formula  system  method  remark  result
isolated neutral Ba–La diatomic system  lowest electronic state found, spin-unrestricted  scalar-relativistic r2SCAN  -  difference between the numbers of majority- and minority-spin electrons at 2.4 Å 3; difference between the numbers of majority- and minority-spin electrons at 2.6 Å 5; difference between the numbers of majority- and minority-spin electrons at 2.8 Å 5
isolated neutral Sr–W diatomic system  lowest electronic state found, spin-unrestricted  scalar-relativistic r2SCAN  -  difference between the numbers of majority- and minority-spin electrons at 0.8 Å 0.00; difference between the numbers of majority- and minority-spin electrons at 0.9 Å 0.00; difference between the numbers of majority- and minority-spin electrons at 1 Å 2; difference between the numbers of majority- and minority-spin electrons at 1.1 Å 2; difference between the numbers of majority- and minority-spin electrons at 1.2 Å 2; difference between the numbers of majority- and minority-spin electrons at 1.3 Å 2
isolated neutral Xe–Pt diatomic system  lowest electronic state found, spin-unrestricted  scalar-relativistic LDA  unlike r2SCAN's  difference between the numbers of majority- and minority-spin electrons at 0.7 Å 2
isolated neutral Si–Pd diatomic system  lowest electronic state found, spin-unrestricted  scalar-relativistic r2SCAN  -  difference between the numbers of majority- and minority-spin electrons at 1.8 Å 0.00; difference between the numbers of majority- and minority-spin electrons at 2 Å 0.00
an isolated pair of neutral W and Tl atoms  lowest electronic state found, spin-unrestricted  scalar-relativistic Hartree-Fock  unlike r2SCAN's  difference between the numbers of majority- and minority-spin electrons at 0.7 Å 3; difference between the numbers of majority- and minority-spin electrons at 0.8 Å 3; difference between the numbers of majority- and minority-spin electrons at 0.9 Å 3; difference between the numbers of majority- and minority-spin electrons at 1 Å 3; difference between the numbers of majority- and minority-spin electrons at 1.8 Å 5; difference between the numbers of majority- and minority-spin electrons at 2 Å 7
isolated neutral Ar–Bi diatomic system  lowest electronic state found, spin-unrestricted  scalar-relativistic MP2  unlike r2SCAN's  difference between the numbers of majority- and minority-spin electrons at 0.5 Å 1
isolated neutral Cl–Mo diatomic system  lowest electronic state found, spin-unrestricted  scalar-relativistic PBE0  unlike r2SCAN's  difference between the numbers of majority- and minority-spin electrons at 0.4 Å 1; difference between the numbers of majority- and minority-spin electrons at 0.45 Å 1; difference between the numbers of majority- and minority-spin electrons at 1.4 Å 3
isolated neutral Mn–Co diatomic system  lowest electronic state found, spin-unrestricted  scalar-relativistic r2SCAN  -  difference between the numbers of majority- and minority-spin electrons at 2 Å 6